DFT results

Ti₃SiC, film, in (001) orientation,, about 12 Å thick (on the ordered crystal's own axes), with Nb for the outermost Ti / HSE06 hybrid DFT / DOS near EF (about ±0.2 eV): 0.420 states/eV per atom
Al12Si (space group Im-3), (001) surface, 7.6 Å film / HISS (remark: doubtful) / DOS near EF (about ±0.2 eV): 0.309 states/eV per atom
TaNiGe (1 0 0) surface (space group Pnma), 12.4 Å film / N12 / DOS near EF (about ±0.2 eV): 0.844 states/eV per atom
HfZr₂C₃ (space group P3̄m1) / DFT (PBEsol) / DOS near EF (about ±0.2 eV): 0.149 states/eV per atom
ordered Ba₀.₅Sr₁.₅Zn (1 1 0) surface (space group P4mm), 11.1 Å film / BEEF-vdW (remark: doubtful) / DOS near EF (about ±0.2 eV): 1.156 states/eV per atom
CrB-type HfAl (space group Cmcm) / DFT-LDA / DOS near EF (about ±0.2 eV): 0.604 states/eV per atom / average electron speed at the Fermi level: 4.494 10⁵ m/s
NiZnAs (space group P4/nmm), (001) surface, 22.1 Å film / DFT (PBEsol) / DOS near EF (about ±0.2 eV): 0.504 states/eV per atom
Ba₄Sr₃Ca₂ (space group C2/m) / DFT (PBEsol) / DOS near EF (about ±0.2 eV): 1.373 states/eV per atom / GH: 6.32 GPa / Hill Young's modulus EH: 16.02 GPa / Hill-averaged Poisson ratio: 0.268 / polycrystalline P-wave velocity: 2.494 km/s / aggregate shear-wave velocity VS: 1.404 km/s